With r2SCAN on r2SCAN+rVV10 geometries, we obtain for one H2O molecule in methyl-terminated OSG (SiCOH) with Me/Si ≈ 0.33 (Si₃₀C₁₀O₅₅H₃₀ cell) (min.-energy site, 1 cell, d(center–nearest atom) = 2.31 Å in pristine glass, min. contact d(H···O) = 1.99 Å) (remark: not checked against measurements; the glass is a bond-switching model) a solution energy (from the free gas, negative if bound) of -0.32 eV.
With r²SCAN, we obtain for one F atom captured by the Al monovacancy in nickel monoaluminide in Pm-3m (F coordinated by 2 Al, one Ni displaced from its lattice site onto the Al sublattice, vacancy formation energy included, F from HF releasing H₂, elemental Al reference) (remark: not checked against measurements) a solution energy (without zero-point energy) of 3.28 eV and a solution energy (with zero-point energy) of 3.21 eV.
Calculations on one additional Ru atom in an sp²-bonded amorphous BN network (q = -1, midgap Fermi level, mean over the most stable site in each supercell) with r2SCAN+rVV10 on r2SCAN geometries (remark: not checked against measurements; the glass is a bond-switching model; the glass settled further in some cells) yield a solution energy (against bulk Ru) of 2.75 eV and a solution energy (against a free Ru atom) of -3.92 eV.
Calculations on one N2 molecule in amorphous SiO2 of ordinary density, built by bond switching (at one cell's lowest site, centred 3.06 Å from the nearest atom of the undisturbed glass, closest contact N to O 2.94 Å) with r2SCAN on r2SCAN+rVV10 geometries (remark: not checked against measurements; the glass is a bond-switching model) yield a solution energy (from the free gas, negative if bound) of -0.03 eV.
With optB86b-vdW on r2SCAN geometries, we obtain for substitutional gold on the nitrogen site in ditantalum nitride in P-31m (most stable of the symmetry-inequivalent sites, chemical-potential limits from the pure elements or the onset of spontaneous vacancies, other compounds neglected) (remark: not checked against measurements) a solution energy (Ta-rich, Au from bulk Au) of 5.78 eV and a solution energy (N-rich, Au from bulk Au) of 8.88 eV.
Calculations on one HCl molecule in fluorinated silicate glass (SiOF) containing 7 at.% F (Si₃₆F₈O₆₈ cell) (min.-energy site, 1 cell, d(center–nearest atom) = 2.9 Å in pristine glass, min. contact d(H···F) = 2.32 Å) with r2SCAN on r2SCAN+rVV10 geometries (remark: not checked against measurements; the glass is a bond-switching model) yield a solution energy (from the free gas, negative if bound) of -0.16 eV.
With DD-PBE0 on r2SCAN geometries, we obtain for Cu_i in amorphous GeSe₂ (q = -1, midgap Fermi level, mean over the most stable site in each supercell) (remark: not checked against measurements; a learned potential made the glass; the guest binds to a flaw of the glass in some cells) a solution energy (against a free Cu atom) of -3.27 eV.
With RPBE on r2SCAN geometries, we obtain for substitutional lithium on the tantalum site in tantalum disilicide in P6₂22 (remark: not checked against measurements) a solution energy (against bulk Li and bulk Ta) of 2.00 eV.